SrAgScSe3 [P2_1/m, monoclinic] by DFT (r2SCAN) -> largest ω_LO among the polar modes 270 1/cm
CaAl12Si4O27 [P-3, trigonal] by DFT (r2SCAN) -> largest ω_LO among the polar modes 1054 1/cm
Cs2CeCl6 [P-3m1] by r2SCAN and r2SCAN+rVV10 -> largest ω_LO among the polar modes 304 1/cm
Ba4RhSbO8 [Cmmm, orthorhombic] by DFT (r2SCAN) -> largest ω_LO among the polar modes 691 1/cm
SrZrN2 [R-3m, rhombohedral] by DFT (r2SCAN) -> largest ω_LO among the polar modes 570 1/cm
PrEr3S6 [P21/m] by DFT (r2SCAN) -> largest ω_LO among the polar modes 352 1/cm
Sr3ZnON2 [P4/mmm, tetragonal] by DFT (r2SCAN) -> largest ω_LO among the polar modes 744 1/cm
MgNiAl4O8 [R3m, rhombohedral] by r2SCAN+U and HSE06 -> largest ω_LO among the polar modes 847 1/cm